Computed values

| crystal | symmetry | case | theory | remark | result |
|---|---|---|---|---|---|
| cubic Au2NiAg | F-43m | on the lattice of Cu2NiAg | PET-OMat-S (machine-learned potential) | without LO-TO splitting | highest phonon wavenumber at q = 0 (without LO–TO splitting) 261 cm^-1 |
| tetragonal BaSrHf2O6 | P4/mmm | - | GGA-PBEsol | - | ΔH_f -3.48 eV atom⁻¹ |
| rhombohedral PbNb2O6 | R3 | +1% biaxial strain in the (0001) plane, other dimensions held | GGA-PBE | - | mean distance to the closest neighbouring atom 1.974 Å; smallest first-neighbour distance of oxygen 1.819 Å; maximum first-shell bond length around oxygen 2.340 Å |
| monoclinic GeSi2O6 | C2 | +1.2% uniaxial strain along [001] | GGA-PBEsol | - | volume per atom 13.2 A^3/atom |